DFT results

## AgRu (R-3m, No. 166), (11-20) surface plane, 6.8-Å-thick slab
DFT-LDA results
WF: 4.55 eV

## Zr6CN2 (P-31m), (10-10) surface, 14.7 Å film
SOGGA results
WF: 3.04 eV

## Mn$_{2}$Ga$_{2}$Si (P-3m1, No. 164), (0001) surface plane, 10.0-Å-thick slab
r2SCAN meta-GGA results
WF: 4.35 eV

## Mg$_{2}$Au$_{2}$Ag (P4/mbm, No. 127), (100) surface plane, 11.2-Å-thick slab
r2SCAN meta-GGA results
WF: 3.91 eV

## Ag$_{8}$Cu (P-31m, No. 162), (0001) surface plane, 20.8-Å-thick slab
BEEF-vdW results
WF: 4.57 eV

## Hf$_{2}$ZrC$_{3}$ (I4/mmm, No. 139), (110) surface plane, 4.6-Å-thick slab
r2SCAN+SOC results
remark: doubtful
WF: 3.04 eV

## Mg$_{2}$Rh (P-62m, No. 189), (10-10) surface plane, 6.5-Å-thick slab
DFT (PBEsol) results
WF: 4.06 eV

## Zr$_{3}$AlN, (110) slab, thickness ~10 Å, Zn replacing the outermost Al atoms
r2SCAN meta-GGA results
WF: 3.19 eV

## Mg$_{4}$IrRhGe$_{2}$ (P-6m2, No. 187), (11-20) surface plane, 10.7-Å-thick slab
mTASK results
WF: 3.84 eV

## IrIn$_{3}$ (Pnma, No. 62), (100) surface plane, 7.5-Å-thick slab
r2SCAN meta-GGA results
WF: 4.14 eV

## Hf$_{5}$In$_{3}$, (110) slab, parent-cubic {100} orientation, with a thickness of about 11 Å
r2SCAN meta-GGA results
WF: 4.00 eV

## Mg$_{3}$Y$_{3}$PdCu$_{2}$ (P-62m, No. 189), (10-10) surface plane, 6.4-Å-thick slab
r2SCAN meta-GGA results
WF: 2.99 eV

## Ca3PdAl3Ge2 (P-62m), (10-10) surface, 6.0 Å film
r2SCAN+SOC results
WF: 3.34 eV

## VNi, (110) slab, ~9 Å slab cut parallel to {100} of the cubic parent structure, with Co occupying the outermost Ni sites
DFT (PBEsol) results
WF: 4.50 eV

## Mo$_{4}$C$_{3}$ (R3m, No. 160), (11-20) surface plane, 7.5-Å-thick slab
HSE12 results
WF: 4.24 eV

## Hf$_{3}$RuPd$_{2}$ (P4/mmm, No. 123), (110) surface plane, 4.5-Å-thick slab
HSE06 hybrid DFT results
WF: 3.75 eV